Computed values

aqueous reaction between the OH⁻ anion and SiF<sub>3</sub>-H that breaks the Si–H bond, 3 further explicit waters, etchant at 1 mol/L, an alternative to the lowest path found, associative path by ωB97M-V/SMD//B3LYP-D4 (remark: this method missed its lab check; rough, as a constrained structure stands in for a saddle) => Gibbs energy barrier at 25 °C (largest rise from the reactants or any minimum reached first) 97.8 kJ/mol
Ge-Si cleavage by aqueous HF/HCl in a GeH<sub>2</sub>(SiH<sub>3</sub>)-SiH<sub>3</sub> cluster representing SiGe, 3 further explicit waters, etchant at 1 mol/L, its parts already together, an alternative to the lowest path found, dissociative path by PBE0-D3(BJ)/SMD//B3LYP-D4 (remark: this method missed its lab check; rough, as a constrained structure stands in for a saddle; ωB97M-V's barriers for Ge and SiGe are far above those from measured etch rates) => Gibbs energy barrier at 25 °C (largest rise from the reactants or any minimum reached first) 168.8 kJ/mol
aqueous WO<sub>2</sub>(OH)-OWO<sub>2</sub>OH + OH⁻ reaction (W–O cleavage, WO<sub>3</sub> cluster model), no further explicit waters, etchant at 1 mol/L, hydrolysis by LC-ωPBE-D3(BJ)/SMD//B3LYP-D4 (remark: this method missed its lab check; the metal has fewer neighbors than in many solids, so may react far more easily than its film; the metal may hold too few waters; with so few waters the separated reactants lie too high, so the etchant seems too reactive; ωB97M-V's barriers on metals are below measured ones; forms with a further bridge, which can be much lower, were left out) => Gibbs energy barrier at 25 °C (largest rise from the reactants or any minimum reached first) 18.6 kJ/mol, log10 of the Eyring rate per bond in s⁻¹ (25 °C, 1 mol/L of etchant) 9.5
the aqueous cleavage of the Ga-P bond of GaCl2(H2O)-PH2 (a cluster model of GaP) by OH⁻, 3 further explicit waters, etchant at 1 mol/L, an alternative to the lowest path found, hydrolysis by PBE0-D3(BJ)/SMD//B3LYP-D4 (remark: this method missed its lab check; the metal has fewer neighbors than in many solids, so may react far more easily than its film; the metal may hold too few waters; ωB97M-V's barriers on metals are below measured ones) => Gibbs energy barrier at 25 °C (largest rise from the reactants or any minimum reached first) 101.1 kJ/mol
cleavage of the Si–Si bond in the Si cluster model SiH<sub>2</sub>(OH)-SiH<sub>2</sub>SiH<sub>3</sub> by aqueous F⁻, 3 further explicit waters, etchant at 1 mol/L, associative path by DLPNO-CCSD(T)/CBS//B3LYP-D4 plus ωB97M-V/SMD solvation (remark: this method missed its lab check) => Gibbs energy barrier at 25 °C (largest rise from the reactants or any minimum reached first) 53.5 kJ/mol, log10 of the Eyring rate per bond in s⁻¹ (25 °C, 1 mol/L of etchant) 3.4
HF<sub>2</sub>⁻ pathway for Si–N cleavage of the SiO_xN_y model cluster Si(OSiH<sub>3</sub>)<sub>2</sub>(OH)-NHSiH<sub>3</sub> in water, 3 further explicit waters, etchant at 1 mol/L, associative path by ωB97M-V/C-PCM//B3LYP-D4 (remark: this method missed its lab check; a lower path may exist; ωB97M-V's Si-N barriers are far below those from measured etch rates) => Gibbs energy barrier at 25 °C (largest rise from the reactants or any minimum reached first) 65.0 kJ/mol, log10 of the Eyring rate per bond in s⁻¹ (25 °C, 1 mol/L of etchant) 1.4
Si–C bond cleavage in the low-k organosilicate cluster model Si(OSiH<sub>3</sub>)<sub>3</sub>–CH<sub>3</sub> by two HF molecules in aqueous solution, 3 further explicit waters, etchant at 1 mol/L, its parts already together, an alternative to the lowest path found, associative path by PBE0-D3(BJ)/SMD//B3LYP-D4 (remark: this method missed its lab check) => Gibbs energy barrier at 25 °C (largest rise from the reactants or any minimum reached first) 183.7 kJ/mol
aqueous-phase Ti–O bond scission in the TiO<sub>2</sub> cluster model Ti(OH)<sub>3</sub>-OTi(OH)<sub>3</sub> by HO<sub>2</sub>⁻ without O–O cleavage in the anion, 3 further explicit waters, etchant at 1 mol/L, a path on which the metal first binds the new group by ωB97M-V/SMD//B3LYP-D4 (remark: this method missed its lab check; the metal has fewer neighbors than in many solids, so may react far more easily than its film; the metal may hold too few waters; ωB97M-V's barriers on metals are below measured ones; forms with a further bridge, which can be much lower, were left out) => Gibbs energy barrier at 25 °C (largest rise from the reactants or any minimum reached first) 46.2 kJ/mol, log10 of the Eyring rate per bond in s⁻¹ (25 °C, 1 mol/L of etchant) 4.7
aqueous cleavage of the Si-O bond of Si(CH3)3-OSiH3 (a cluster model of a low-k organosilicate) by H2O2 (keeping its O-O bond), 3 further explicit waters, etchant at 1 mol/L, associative path by r2SCAN-D4/SMD//B3LYP-D4 (remark: this method missed its lab check) => Gibbs energy barrier at 25 °C (largest rise from the reactants or any minimum reached first) 122.9 kJ/mol, log10 of the Eyring rate per bond in s⁻¹ (25 °C, 1 mol/L of etchant) -8.7
Si(NH<sub>2</sub>)<sub>3</sub>-N(SiH<sub>3</sub>)<sub>2</sub> + H2O reaction in aqueous solution (H<sub>2</sub>PO<sub>4</sub>⁻-assisted Si–N cleavage, silicon nitride cluster model), 3 further explicit waters, etchant at 1 mol/L, associative path by PBE0-D3(BJ)/SMD//B3LYP-D4 (remark: this method missed its lab check; probably overstates the barrier, as another protonated group would leave first; a lower path may exist; ωB97M-V's Si-N barriers are far below those from measured etch rates) => Gibbs energy barrier at 25 °C (largest rise from the reactants or any minimum reached first, even off the path) 120.6 kJ/mol, log10 of the Eyring rate per bond in s⁻¹ (25 °C, 1 mol/L of etchant) -8.3
SiO<sub>2</sub> etching in water (cluster Si(OH)F<sub>2</sub>-OSiH<sub>3</sub>, Si-O bond broken by 2 HF), 3 further explicit waters, etchant at 1 mol/L, its parts already together, associative path by PBE0-D3(BJ)/SMD//B3LYP-D4 (remark: this method missed its lab check) => Gibbs energy barrier at 25 °C (largest rise from the reactants or any minimum reached first) 39.9 kJ/mol, log10 of the Eyring rate per bond in s⁻¹ (25 °C, 1 mol/L of preassociated etchant) 5.8
the aqueous cleavage of the Si-Si bond of SiH(SiH3)2-SiH3 (a cluster model of silicon) by HF, 3 further explicit waters, etchant at 1 mol/L, direct path with no adduct by PBE0-D3(BJ)/SMD//B3LYP-D4 (remark: this method missed its lab check) => Gibbs energy barrier at 25 °C (largest rise from the reactants or any minimum reached first) 125.9 kJ/mol, log10 of the Eyring rate per bond in s⁻¹ (25 °C, 1 mol/L of etchant) -9.3
the aqueous cleavage of the Si-O bond of Si(C3H7)(OH)2-OSiH3 (a cluster model of a low-k film or a silane's monolayer) by HF with H3O⁺, 3 further explicit waters, etchant at 1 mol/L, its parts already together, associative path by PBE0-D3(BJ)/SMD//B3LYP-D4 (remark: this method missed its lab check) => Gibbs energy barrier at 25 °C (largest rise from the reactants or any minimum reached first) 71.5 kJ/mol, log10 of the Eyring rate per bond in s⁻¹ (25 °C, 1 mol/L of preassociated etchant) 0.3
Ti–N bond breaking by HF(aq) aided by H<sub>3</sub>O⁺(aq) at an oxidized titanium nitride surface (cluster model: TiF<sub>3</sub>-NH<sub>2</sub>), 3 further explicit waters, etchant at 1 mol/L, its parts already together, a path on which the metal first binds the new group by ωB97M-V/C-PCM//B3LYP-D4 (remark: this method missed its lab check; the metal has fewer neighbors than in many solids, so may react far more easily than its film; the metal may hold too few waters; ωB97M-V's barriers on metals are below measured ones) => Gibbs energy barrier at 25 °C (largest rise from the reactants or any minimum reached first) 73.0 kJ/mol, log10 of the Eyring rate per bond in s⁻¹ (25 °C, 1 mol/L of preassociated etchant) 0.0
the aqueous oxidation of the Si-Ge bond of SiH2F-GeH3 (a cluster model of SiGe) by HO2⁻, 3 further explicit waters, etchant at 1 mol/L, an alternative to the lowest path found, multistep oxidation by ωB97M-V/SMD//B3LYP-D4 (remark: this method missed its lab check; rough, as a constrained structure stands in for a saddle; ωB97M-V's barriers for Ge and SiGe are far above those from measured etch rates) => Gibbs energy barrier at 25 °C (largest rise from the reactants or any minimum reached first) 46.9 kJ/mol
the aqueous cleavage of the Si-Si bond of Si(GeH3)2(OH)-SiH3 (a cluster model of SiGe) by water, 3 further explicit waters, in pure water, an alternative to the lowest path found, associative path by PBE0-D3(BJ)/SMD//B3LYP-D4 (remark: this method missed its lab check) => Gibbs energy barrier at 25 °C (largest rise from the reactants or any minimum reached first) 110.5 kJ/mol
aqueous-phase Ge–Ge cleavage reaction of GeH(OH)<sub>2</sub>-GeH<sub>3</sub> (a cluster model for Ge) with F⁻, 3 further explicit waters, etchant at 1 mol/L, associative path by ωB97M-V/SMD//B3LYP-D4 (remark: this method missed its lab check; ωB97M-V's barriers for Ge and SiGe are far above those from measured etch rates) => Gibbs energy barrier at 25 °C (largest rise from the reactants or any minimum reached first) 114.5 kJ/mol, log10 of the Eyring rate per bond in s⁻¹ (25 °C, 1 mol/L of etchant) -7.3, log10 of the second-order Eyring rate constant per bond in L mol⁻¹ s⁻¹ (25 °C, dilute limit) -7.3
aqueous cleavage of the Si-O bond of Si(CH2SiH3)(OH)2-OSiH3 (a cluster model of a low-k film or a silane's monolayer) by HF2⁻, 3 further explicit waters, etchant at 1 mol/L, associative path by ωB97M-V/C-PCM//B3LYP-D4 (remark: this method missed its lab check; a lower path may exist) => Gibbs energy barrier at 25 °C (largest rise from the reactants or any minimum reached first) 87.2 kJ/mol, log10 of the Eyring rate per bond in s⁻¹ (25 °C, 1 mol/L of etchant) -2.5
aqueous reaction in which water, with the aid of HF, breaks the Si-F bond on post-halogen-etch silicon (modeled as the cluster Si(SiH<sub>3</sub>)<sub>3</sub>-F), 3 further explicit waters, etchant at 1 mol/L, an alternative to the lowest path found, direct path with no adduct by ωB97M-V/C-PCM//B3LYP-D4 (remark: this method missed its lab check) => Gibbs energy barrier at 25 °C (largest rise from the reactants or any minimum reached first) 90.6 kJ/mol
acid hydrolysis of the V–O bond in the V<sub>2</sub>O<sub>5</sub> cluster model VO(OH)<sub>2</sub>-OVO(OH)<sub>2</sub> by aqueous H<sub>3</sub>O⁺, 3 further explicit waters, etchant at 1 mol/L, hydrolysis by ωB97M-V/C-PCM//B3LYP-D4 (remark: this method missed its lab check; probably too high, as the hydronium must stay beside the bond; the metal has fewer neighbors than in many solids, so may react far more easily than its film; the metal may hold too few waters; ωB97M-V's barriers on metals are below measured ones; forms with a further bridge, which can be much lower, were left out) => Gibbs energy barrier at 25 °C (largest rise from the reactants or any minimum reached first) 83.7 kJ/mol, log10 of the Eyring rate per bond in s⁻¹ (25 °C, 1 mol/L of etchant) -1.9
aqueous cleavage of the Si-O bond of Si(OH)3-OSO2OH (a cluster model of SiO2 in sulfuric acid) by OH⁻, 3 further explicit waters, etchant at 1 mol/L, an alternative to the lowest path found, associative path by ωB97M-V/SMD//B3LYP-D4 (remark: this method missed its lab check) => Gibbs energy barrier at 25 °C (largest rise from the reactants or any minimum reached first) 47.7 kJ/mol
Si–Si oxidation reaction between the HO<sub>2</sub>⁻ anion and the SiHF<sub>2</sub>–SiH<sub>3</sub> molecular cluster model of silicon in water, 3 further explicit waters, etchant at 1 mol/L, an alternative to the lowest path found, multistep oxidation by ωB97M-V/C-PCM//B3LYP-D4 (remark: this method missed its lab check; rough, as a constrained structure stands in for a saddle) => Gibbs energy barrier at 25 °C (largest rise from the reactants or any minimum reached first) 77.7 kJ/mol
the aqueous cleavage of the Si-O bond of SiH-O at a corner of the cage Si4O6, whose other corners bear H (a cluster model of hydrogen silsesquioxane) by OH⁻, 3 further explicit waters, etchant at 1 mol/L, associative path by ωB97M-V/SMD//B3LYP-D4 (remark: this method missed its lab check; rough, as its top isn't a saddle) => Gibbs energy barrier at 25 °C (largest rise from the reactants or any minimum reached first) 43.5 kJ/mol, log10 of the Eyring rate per bond in s⁻¹ (25 °C, 1 mol/L of etchant) 5.2, log10 of the second-order Eyring rate constant per bond in L mol⁻¹ s⁻¹ (25 °C, dilute limit) 5.2
the aqueous cleavage of the Si-C bond of Si(OH)3-C(SiH3)3 (a cluster model of SiC or SiCO) by HF2⁻, 3 further explicit waters, etchant at 1 mol/L, an alternative to the lowest path found, associative path by PBE0-D3(BJ)/SMD//B3LYP-D4 (remark: this method missed its lab check) => Gibbs energy barrier at 25 °C (largest rise from the reactants or any minimum reached first) 82.2 kJ/mol